Simulation summary

1. hexagonal TiSiC₂ [P6₃mc, No. 186]: PET-OMat-S (machine-learned potential) C44 41.78 GPa, ν_VRH 0.310, longitudinal acoustic velocity (polycrystalline average) 8.860 km/s, transverse elastic wave velocity in the polycrystal 4.645 km/s, Debye temperature Θ_D from the average sound velocity 677.0 K
2. trigonal TaLi₂O₂ [P-3m1, No. 164], under +3% shear between [010] and [100]: DFT (PBEsol) nearest-neighbor distance averaged over all atoms 1.898 Å, smallest first-neighbour distance of tantalum 2.289 Å, maximum distance from Ta to its first-shell neighbors 2.318 Å
3. triclinic Al₃GaSc₂N₆ [P-1, No. 2]: DFT (PBE) effective mass of electrons 0.32 m_e
4. SrCd2As2 [P-3m1], +2% uniaxial strain along [1-100]: optB88-vdW average volume per atom 26.5 Å³ per atom
5. orthorhombic NbTiO₄ [Cmmm, No. 65]: SCAN theoretical band gap 0.00 eV
6. face-centered cubic silver: DFT-LDA incompressibility 139 GPa; vs measured: bulk modulus 105 GPa (adiabatic)
7. trigonal ordered GaTe₀.₂₅Se₀.₇₅ [P3m1, No. 156]: SevenNet-l3i5+D3(BJ) (machine-learned potential) G_Hill 11.49 GPa, E_Hill 30.41 GPa, C11 63.22 GPa, C12 28.03 GPa, C13 13.75 GPa, C33 36.73 GPa
8. M'-YTaO4 [P2/c], started as Pc: WC relative total energy (P2/c phase taken as zero) 0.00 meV per atom
9. orthorhombic CrNbO₄ (chromium niobate) [Cmmm, No. 65]: DFT (PBEsol) density of electronic states g(E) within roughly 0.2 eV on either side of the Fermi level 0.195 states/eV per atom, spin polarization near the Fermi level 83.41 %, highest spin moment of any atom 2.677 μ_B
10. ZrMoP [P-62m], -0.8% biaxial strain in the (0001) plane: optB88-vdW (remark: doubtful: it includes the strain energy of another functional's geometry) E(ε) − E(0) 12.42 meV per atom
11. rhombohedral ordered ZnSe₀.₄Te₀.₆ [R3m, No. 160], +2% biaxial strain parallel to (10-10): SevenNet-0+D3(BJ) (machine-learned potential) average volume per atom 26.4 Å³ per atom
12. monoclinic ordered Hf₀.₅Zr₀.₅Cl₄ [P2, No. 3], +3% biaxial strain parallel to (001): rev-vdW-DF2 E(ε) − E(0) 4.878 meV per atom, average in-plane stress (σ_xx + σ_yy)/2 (tensile > 0) 0.867 GPa